Simulation summary

crystal, theory, work of separation [J m⁻²], shortest nearest-neighbour distance across the interface [Å], interface dipole potential step ΔV [eV]
zinc-blende BN(110) grown on cubic LaAlO₃(110), r2SCAN+rVV10, 1.90, 1.49, 2.39